Computed values

wurtzite AlN (P63mc), S on N's site next to Zr on Al's site, in its lowest form at each charge by HSE06 (remark: not checked against measurements) → (+1/0) charge transition level above the VBM at -1.5% hydrostatic volume change 4.368 eV, (+1/0) charge transition level above the VBM at +1.5% hydrostatic volume change 4.339 eV, defect level E(+1/0) − E_v, (001) biaxial strain of -2% 4.451 eV, defect level E(+1/0) − E_v, (001) biaxial strain of +2% 4.228 eV, defect level E(+1/0) − E_v in the most stable orientation, uniaxially stressed along [100] to -1% strain 4.396 eV, defect level E(+1/0) − E_v in the most stable orientation, uniaxially stressed along [100] to +1% strain 4.350 eV